Simulation summary

gas-phase dissociation ZnMe(CH2tBu) → Zn(CH2tBu) + CH3 by B2GP-PLYP-D3(BJ)//ωB97X-D3(BJ) (remark: not checked against measurements) => bond dissociation energy at 0 K 3.03 eV
gas-phase CaS homolysis to Ca and S by PBE0-D3(BJ)//ωB97X-D3(BJ) (remark: not checked against measurements) => bond dissociation energy at 0 K 3.54 eV
Zr(SH)4(g) dissociating to Zr(SH)3(g) and SH(g) by B2GP-PLYP-D3(BJ)//ωB97X-D3(BJ) (remark: not checked against measurements) => bond dissociation energy at 0 K 3.92 eV
gas-phase dissociation MoCpF2 → MoF2 + Cp by B2GP-PLYP-D3(BJ)//ωB97X-D3(BJ) (remark: not checked against measurements; a ground state's spin is unsure) => bond dissociation energy at 0 K 3.70 eV
Sc(NCO)3(g) dissociating to Sc(NCO)2(g) and NCO(g) by B2GP-PLYP-D3(BJ)//ωB97X-D3(BJ) (remark: not checked against measurements) => bond dissociation energy at 0 K 5.42 eV
the gas-phase dissociation NiF(dmamp) → Ni(dmamp) + F, dmamp: 1-dimethylamino-2-methyl-2-propoxo by PBE0-D3(BJ)//ωB97X-D3(BJ) (remark: not checked against measurements) => bond dissociation energy at 0 K 5.28 eV
the gas-phase dissociation C2H3 → C2H2 + H, parent molecule: vinyl radical by CCSD(T)//ωB97X-D3(BJ) (remark: not checked against measurements) => bond dissociation energy at 0 K 1.50 eV
MoH(CO)(g) dissociating to MoH(g) and CO(g) by CCSD(T)//ωB97X-D3(BJ) (remark: not checked against measurements) => bond dissociation energy at 0 K 0.84 eV
gas-phase dissociation Ti(OMe)2 → Ti(OMe) + OCH3 by B2GP-PLYP-D3(BJ)//ωB97X-D3(BJ) (remark: not checked against measurements; a ground state's spin is unsure) => bond dissociation energy at 0 K 5.13 eV
gas-phase dissociation ZnCl2(NMe3) → ZnCl2 + NMe3 by B2GP-PLYP-D3(BJ)//ωB97X-D3(BJ) (remark: not checked against measurements) => bond dissociation energy at 0 K 1.14 eV
the gas-phase dissociation As(OH)2 → As(OH) + OH by PBE0-D3(BJ)//ωB97X-D3(BJ) (remark: not checked against measurements) => bond dissociation energy at 0 K 3.46 eV
gas-phase dissociation SiCl3(dmae) → SiCl3 + dmae, dmae: 2-dimethylaminoethoxo by ωB97M-V//ωB97X-D3(BJ) (remark: not checked against measurements) => bond dissociation energy at 0 K 5.13 eV
the gas-phase dissociation BMe2(NH3) → BMe(NH3) + CH3 by r²SCAN-D4//ωB97X-D3(BJ) (remark: not checked against measurements) => bond dissociation energy at 0 K 3.78 eV
the gas-phase dissociation Ga(vinyl)2 → Ga(vinyl) + C2H3 by CCSD(T)//ωB97X-D3(BJ) (remark: not checked against measurements) => bond dissociation energy at 0 K 1.73 eV
gas-phase dissociation GaMe(OH)2 → Ga(OH)2 + CH3 by r²SCAN-D4//ωB97X-D3(BJ) (remark: not checked against measurements) => bond dissociation energy at 0 K 2.96 eV
the gas-phase dissociation SnMe(CF3) → SnMe + CF3 by ωB97M-V//ωB97X-D3(BJ) (remark: not checked against measurements) => bond dissociation energy at 0 K 2.53 eV